Computed values

Sn3Te (tin telluride) in P4/mmm, No. 123, (1 1 0)-oriented surface, 12.3 Å slab by DFT (LDA) (remark: doubtful: it includes the strain energy of another functional's geometry) → surface energy 0.41 J/m²
TiVO4 (titanium vanadium oxide) in Pmma, No. 51, (1 1 0)-oriented surface, 4.0 Å slab by WC (remark: doubtful: it includes the strain energy of another functional's geometry) → surface energy 1.54 J/m²
Ag2Pd3Sn intermetallic in C2/m, No. 12, (0 1 0)-oriented surface, 6.2 Å slab by DFT-PBEsol → surface energy 1.34 J/m²
PtNi2Ga intermetallic in I-4m2, No. 119, (1 0 0)-oriented surface, 5.6 Å slab by DFT (LDA) (remark: doubtful: it includes the strain energy of another functional's geometry) → surface energy 2.26 J/m²
Au3Ag2In2 in C2/m, (100) surface, 5.9 Å film by DFT-PBEsol → surface energy 0.79 J/m²
SrAgZn2In intermetallic in Imm2, No. 44, (1 0 0)-oriented surface, 8.7 Å slab by r2SCAN+SOC (remark: doubtful: it includes the strain energy of another functional's geometry) → surface energy 0.80 J/m²
NbPt2 intermetallic in Immm, No. 71, (1 0 0)-oriented surface, 7.0 Å slab by LDA (VWN) (remark: doubtful: it includes the strain energy of another functional's geometry) → surface energy 2.79 J/m²
NiBi4 intermetallic in P4/nbm, No. 125, (1 0 0)-oriented surface, 9.7 Å slab by HISS+SOC (remark: doubtful: it includes the strain energy of another functional's geometry) → surface energy 0.26 J/m²